Simulation summary

| Compound | Space group | System | Theory | Result |
|---|---|---|---|---|
| KB<sub>2</sub>TaO<sub>6</sub> | Pmn2<sub>1</sub> | neutral K vacancy defect, 40-atom cell, chemical potentials of the pure elements | r2SCAN+D3(BJ)-ATM | E<sub>form</sub> 5.68 eV |
| Rh<sub>8</sub>PbGe<sub>5</sub>Si<sub>2</sub> | Pm | distant dopant pair | HSE | electronic density of states near the Fermi level (within about 0.4 eV) 0.351 states/eV per atom |